Q: What does ωB97M-V//r2SCAN+rVV10 give for N₂O on an a-SiO₂ surface with an OH density of 4.1 nm⁻² (0.69 intact molecules per nm²) (remark: the same calculation in r2SCAN+rVV10 missed its lab check; one small patch, and a learned potential made the glass; the surface is metastable, as it has a lower form)?
A: The adsorbate binding energy Eb (more negative = stronger binding) is -0.37 eV.

Task: estimate the harmonic transition-state theory on RPBE//rev-vdW-DF2 result for SiH₃Cl* dissociation to SiH₂Cl* + H* over Si-precovered, Si-terminated tetragonal MoSi₂(112) (16.9 adatoms/nm²) (supercell area of 1.24 nm²) (remark: the surface itself rearranges; the layer rearranges into a lower form than its reference; the layer has a lower arrangement that the search missed; counts from the reactant's rearranged layer).
Answer: common logarithm of the rate constant of the back reaction in s⁻¹ per site, at 300 °C and unit coverages -2.6

Task: estimate the r2SCAN result for N_O in amorphous In-Ga-Zn-O (In:Ga:Zn = 2:1:2) (O site, original bond lengths Zn–O 1.88 Å, Ga–O 2.07 Å, In–O 2.16 and 2.34 Å) (remark: a learned potential made the glass; not checked against measurements, and a related check on crystals missed; one site in one model).
Answer: (1+/1-) CTL above the VBM 0.60 eV

Q: What does scalar-relativistic r2SCAN give for a single gas-phase pair of neutral Li and Sc atoms (lowest state identified, negative values mean the scandium end is negative)?
A: The dipole moment with the atoms 0.7 Å apart is 3.49 D, the dipole moment with the atoms 0.8 Å apart is 3.57 D, the dipole moment with the atoms 0.9 Å apart is 3.40 D, the dipole moment with the atoms 1 Å apart is 3.04 D, the dipole moment with the atoms 1.1 Å apart is 2.58 D and the dipole moment with the atoms 1.2 Å apart is 2.00 D.

Q: What does r2SCAN+rVV10 give for the band of the Hf-O stretch of OH bonded to Hf (mixed with the motion of the slab's own bonds; one mode per cell) at the reacting site before the step O-H* + ZnEt2 → O-ZnEt* + C2H6 on hydroxylated monoclinic HfO2(-111), with 2.3 terminal OH and 2.3 bridging OH per nm² (1.3 nm² cell) (remark: not checked against measurements; less sure, as it couples to atoms that were held)?
A: The infrared intensity per cell for polarization perpendicular to the surface is 2.5 km/mol.

Q: What does r2SCAN on PBEsol geometries give for B randomly substituted for Si in NiSi in Pnma (Si-site fraction 24%, overall site fraction 12.0/100) (remark: a cell changed shape, which a film might not allow)?
A: The density of states at the Fermi level is 0.25 states/(eV atom).

Task: estimate the B2GP-PLYP-D3(BJ)//ωB97X-D3(BJ) result for the gas-phase dissociation GeMe(CF3) → GeMe + CF3 (remark: not checked against measurements).
Answer: bond strength (BDE, 0 K) 2.76 eV

Q: What does HSE06 (relaxed in HSE06) give for hydrogen interstitial defect in a-Ga-Zn-O, Ga/Zn = 2/1 (sample #6 (168 atoms), Fermi level at the CBM, relative to ½H₂) (remark: a learned potential made the glass; not checked against measurements)?
A: The formation energy of the energetically most favourable site, charge +1 is -0.22 eV and the defect formation energy at the lowest-energy site (q = -1, only the hydride counted for q = -1) is 0.43 eV.

Q: What does PBE0-D3(BJ)//ωB97X-D3(BJ) give for the gas-phase reaction HfCp2Cl2 + HOSiH2OSiH2OH → Hf(OSiH2OSiH2OH)CpCl2 + CpH (path: direct proton transfer from the second OH; second reactant: a molecular model of a pair of neighbouring silanols; surface modeled: silica) (remark: not checked against measurements; part of the path wasn't followed, so the barrier may be higher; a far lower saddle may exist)?
A: The enthalpy of the singlet transition state for step 1 of 2 relative to the separated reactants at 298 K is 23.9 kJ mol⁻¹.

Q: What does transition-state theory on rev-vdW-DF2//r2SCAN+rVV10 give for the reaction [C5HF6O2]* + MoCl5 → Cl* + [C5HF6O2]MoCl4 at a full inhibitor layer of hexafluoroacetylacetone (enol) (bound by Hhfac + OH* → C5HO2F6* + H2O; 2.7 per nm²), less one molecule per cell, on amorphous Al₂O₃ surface bearing 7.2 OH groups per nm² (surface cell area 1.11 nm², p = 10 Pa) (remark: not checked against measurements; from a constrained structure, not a true saddle; one patch of a glass that a learned potential made; the separated products may be too high; the slab has a lower form; the true top may be higher; with estimated vibrations)?
A: The log10 of the net rate per site in s⁻¹ at 250 °C, ignoring competing reactions is -7.5, the log10 of the net rate per site in s⁻¹ at 400 °C, ignoring competing reactions is -6.1 and the log10 of the net rate per site in s⁻¹ at 550 °C, ignoring competing reactions is -5.2.

Q: What does r2SCAN+rVV10//rev-vdW-DF2 give for cyclo[C(CHCH₂)CHCHCHCH] adsorbed on the mixed Ru/Si-terminated (110) surface of CsCl-type RuSi (remark: the same calculation in rev-vdW-DF2 missed its lab check)?
A: The E_f (vs. CH₄(g), H₂(g)) is 7.93 eV.

Task: estimate the LAK on r2SCAN geometries result for a Ga atom (bonded to 4 O; 3.47 Å from the defect) at interstitial H (charge -1; as H on metal; nearest metals Zn at 1.6 Å, Zn at 1.7 Å, Zn at 3.2 Å, Zn at 3.2 Å and Zn at 3.2 Å) in amorphous Ga-Zn oxide (Ga:Zn = 1:5) (remark: such values missed their lab check; a learned potential made the glass; usually not the lowest form at this charge).
Answer: nuclear quadrupole coupling constant C_Q of ⁷¹Ga 26.4 MHz

Q: What does TASK on r2SCAN+rVV10 geometries give for a wurtzite Al₀.₆₇Sc₀.₃₃N(0001) capacitor with short-circuited Mo(110) electrodes (8 cation monolayers, alloy ordered with zigzag chains of the minor cation, misfit taken up by straining the bcc Mo, atomically abrupt interfaces, no domain walls) (remark: the same calculation in r2SCAN+rVV10 missed its lab check; includes any change in the interface's bonding)?
A: The switching-induced shift of the electron injection barrier (P away from minus toward the electrode) is -0.40 eV.

Q: What does r2SCAN on r2SCAN+rVV10 geometries give for a C atom (in C3H8N; bonded to 2 H, N and C) of the adsorbed product of the step Hf(NEtMe)4 → Hf(NEtMe)3* + NEtMe* on clean wz-ZnO(101̄0) surface (θ = 0.75 nm⁻²) (remark: the product may have lower forms)?
A: The Bader charge on C in the ground state is 0.38 e, the Bader charge on C in the core-hole state, including the charge of the hole is -0.73 e and the core-hole-induced increase in the adsorbate's Bader electron count (overestimates CT) is 0.20.

Task: estimate the PBEsol (partly with r2SCAN force constants) + T-matrix and Boltzmann transport result for substitutional Zr on the C site in 4H-SiC in P6₃mc (4H phase, Zr displaced from the quasi-cubic C site on relaxation, +1 charge state with 1 unpaired spin, 1×10²⁰ defects per cm³, without phonon-electron scattering) (remark: the same calculation in r2SCAN missed its lab check on dopants that give free carriers; the defect's scattering is probably a little low; leaves out scattering by the defect's spin or reorientation; from a small supercell, whose images affect the defect strongly).
Answer: average phonon-defect scattering rate at 2 THz due to force-constant changes only 0.44 ns⁻¹, average phonon-defect scattering rate at 3 THz due to force-constant changes only 2.4 ns⁻¹, average phonon-defect scattering rate at 4 THz due to force-constant changes only 8.8 ns⁻¹, average phonon-defect scattering rate at 6 THz due to force-constant changes only 160 ns⁻¹, average phonon-defect scattering rate at 8 THz due to force-constant changes only 220 ns⁻¹ and average phonon-defect scattering rate at 12 THz due to force-constant changes only 230 ns⁻¹

Task: estimate the ωB97M-V/SMD//B3LYP-D4 with no outer waters result for the displacement of H₂O from [In(H₂O)₆]³⁺ by CH₄N₂O to form [In(CH₄N₂O)(H₂O)₅]³⁺ in aqueous solution (ligand, in any protonation state: urea) (remark: this method missed its lab check; the method's mean absolute error on like measurements is 8.1 log units).
Answer: log10 of the stability constant at 25 °C 2.1 and standard reaction free energy ΔG° at 25 °C -12.0 kJ mol⁻¹

Q: What does scalar-relativistic r2SCAN give for a single gas-phase pair of neutral Kr and Re atoms (in the lowest electronic state located)?
A: The HOMO energy at 0.8 Å is -4.68 eV, the HOMO energy at 0.9 Å is -4.63 eV, the HOMO energy at 1 Å is -5.06 eV, the HOMO energy at 1.1 Å is -4.31 eV, the HOMO energy at 1.2 Å is -4.14 eV and the HOMO energy at 1.3 Å is -4.13 eV.

Q: What does rev-vdW-DF2//r2SCAN+rVV10 give for the reaction H* + H* → H2(g) (recombinative desorption) at neighbouring atoms of two dimers in one row (Si-H and Si-H) on H-terminated Si(001)-(2×1) with a nearby top-layer Ga atom (one atom, nearest equivalent site not bonded to the reaction site) (Ga with no H attached, in-plane cell area 2.36 nm2) (remark: not checked against measurements)?
A: The ΔE to the non-interacting products (reaction energy) is 2.22 eV, the ΔE_rxn (adsorbed products, before desorption) is 2.14 eV and the desorption energy of the gas-phase product is 0.08 eV.

Task: estimate the HISS result for Pt on Hf's site in HfZrO4 in Pc (net spin 1 μB at charge -5 and 0 μB at charge -6) (remark: it has rearranged away from the named sites; one charge is never the lowest (negative U); an unsure charge correction; this method missed its lab check).
Answer: (5-/6-) CTL above the VBM 4.97 eV and (5-/6-) CTL below the CBM 1.52 eV

Task: estimate the PBEsol on r2SCAN+rVV10 geometries result for tetragonal PbTiO₃:Mg (Mg_Ti at a head-to-tail 90° DW, wall plane (101)) (charge: -2, defect position (nonpolar parent cell): (0.5, 0.5, 0.5), domain-wall area per defect: 89 Å²) (remark: not checked against measurements; a lower bound).
Answer: DW migration barrier, defect-free, same wall area 0.047 eV

Q: What does r2SCAN give for the 14 O atoms (those within 4 Å of the defect) at an O vacancy holding one H (charge +1; as H on metal; the missing O was bonded to 4 In; nearest metals In at 2.0 Å, In at 2.3 Å, In at 2.6 Å, In at 2.7 Å and Ga at 3.4 Å) in amorphous multicomponent oxide with In, Ga and Zn cations in a mole ratio of 10:1:1 (remark: not checked against measurements; a learned potential made the glass; without the cell's charged background, about 0.2 eV higher per unit of positive charge)?
A: The average initial-state O 1s core-level binding energy shift relative to the same atoms in the defect-free structure is 0.11 eV.

Q: What does harmonic transition-state theory on rev-vdW-DF2 give for dissociation of adsorbed CH₃CH₂C into CH₃CHC* and H* on Al-terminated RuAl(100) (remark: this method missed its lab check on barriers)?
A: The log10 kf(200 °C) in s⁻¹ is 7.9, the log10 kf(300 °C) in s⁻¹ is 8.8, the log10 kf(400 °C) in s⁻¹ is 9.4 and the common logarithm of the rate constant of the back reaction in s⁻¹ per site, at 300 °C and unit coverages is 8.4.

Q: What does ωB97X-D3(BJ) give for gaseous HfO2⁺ (doublet, cation of: hafnium dioxide)?
A: The shortest Hf–O bond length (central atom to ligand) is 1.710 Å, the maximum Hf–O distance (central atom to ligand) is 1.898 Å and the O–Hf–O valence angle is 99 deg.

Q: What does RPBE//rev-vdW-DF2 give for the decomposition of surface-bound CH₂CCHCCH to surface-bound CHCCHCCH and hydrogen adatom on Mo(110) (remark: not checked against measurements)?
A: The surface reaction energy ΔE, each adsorbate in its own cell is -0.67 eV.

Task: estimate the PBE0-D3(BJ)//ωB97X-D3(BJ) result for the gas-phase dissociative ionization e⁻ + MoO2Cl2(NHMe2) → MoOCl2(NHMe2) + O⁺ + 2 e⁻ (remark: not checked against measurements; a ground state's spin is unsure).
Answer: thermochemical threshold Eth(0 K) 19.23 eV

Q: What does transition-state theory on rev-vdW-DF2//r2SCAN+rVV10 give for the reaction [C4H12NSi]* + Mo(NMe2)4 → NMe2* + [C4H12NSi]Mo(NMe2)3* (Mo(NMe2)4 = tetrakis(dimethylamido)molybdenum) at a full inhibitor layer of bis(dimethylamino)dimethylsilane (bound by SiMe2(NMe2)2 → SiC4H12N* + C2H6N*; 1.3 per nm²) on clean (110) surface of tungsten (surface cell area 1.48 nm², p = 10 Pa) (remark: not checked against measurements; from a constrained structure, not a true saddle; with estimated vibrations)?
A: The log k (base 10, k in s⁻¹) for the surface reaction from the adsorbed state at 250 °C is -28.1.

Task: estimate the r2SCAN+rVV10 result for Hf(NMe2)4 adsorbed on bare AlN(10-10) (0.59 intact molecules per nm²) (remark: partly dissociated, with a bond stretched by over 18%).
Answer: E_def,surf 1.87 eV, E(adsorbate in adsorbed geometry) − E(relaxed free adsorbate) 5.13 eV, adsorbate-surface interaction energy E_int at the adsorbed geometry -12.75 eV and nonlocal vdW term of the adsorption energy -1.12 eV

Task: estimate the B3LYP-D4/C-PCM with no outer waters result for aqueous [Fe(NH3)5(H2O)]³⁺ (octahedral, doublet).
Answer: d(O–H) of the most positively charged hydrogen 0.973 Å, vibrational ZPE 589.6 kJ mol⁻¹ and number of atoms coordinated to Fe 6

Q: What does scalar-relativistic PBE0 give for an isolated pair of neutral Sc atoms (lowest electronic state found, head-on collision, by centre-of-mass energy) (remark: not checked against measurements)?
A: The closest-approach distance at 1 eV is 1.841 Å, the closest-approach distance at 3 eV is 1.686 Å, the closest-approach distance at 10 eV is 1.471 Å, the closest-approach distance at 30 eV is 1.227 Å, the closest-approach distance at 100 eV is 0.940 Å and the closest-approach distance at 300 eV is 0.711 Å.

Q: What does r2SCAN with HSE06 band edges give for substitutional Ga on the Y site in cubic Y₂O₃ (8a site, CN = 6 (O), d_avg = 2.28 Å)?
A: The ZPL energy for hole capture by the -2 charge state is 4.30 eV, the reorganisation energy λ for hole capture by a centre of charge -2 is 1.50 eV, the mean phonon energy of the q → q + 1 hole-capture transition with q = -2 is 40 meV, the lower bound to the Huang-Rhys S factor for hole capture at a centre in charge state -2 is 37.4, the classical barrier for nonradiative hole capture in charge state -2 is 1.31 eV and the emission linewidth at 300 K for hole capture by the -2 charge state is 0.72 eV.

Task: estimate the r2SCAN ΔSCF on r2SCAN+rVV10 geometries result for a surface Si atom (bonded to 3 N, and to Br of the adsorbate; 1.3 Å below the adsorbate-free surface's top heavy atom) beside reacted HfBr4 (split into Br3Hf (on N) and Br (on Si)) on amorphous Si₃N₄ surface with 4.3 NH₂ and 4.3 NH groups per nm² (θ = 0.86 nm⁻²) (remark: its lab check passed, but had no case like this; one small patch, and a learned potential made the glass; the surface is metastable, as it has a lower form; other products may be lower).
Answer: EB(Si 2p3/2) (adsorbate-free surface E_vac = 0, calibrated to one experimental line) 105.81 eV, EB(Si 2p3/2) − EB(substrate Si 2p3/2) 0.57 eV, initial-state part of BE(Si 2p3/2) − BE(substrate Si 2p3/2) 0.44 eV and ΔBE_final(Si 2p3/2) vs. substrate peak 0.13 eV

Q: What does PBE0-D3(BJ)/SMD//B3LYP-D4 give for hydrolytic B-O cleavage of BF₂-OSi(OH)₃ (a cluster representing borosilicate glass) by liquid water (associative mechanism, in pure water, 3 extra water molecules treated explicitly) (remark: this method missed its lab check; no saddle was found, so a constrained structure stands in for it; in ωB97M-V/SMD it lies below a neighboring minimum, so is no barrier from that side)?
A: The G(TS1) − G(separated reactants) for B–O formation at 25 °C is 5.0 kJ mol⁻¹.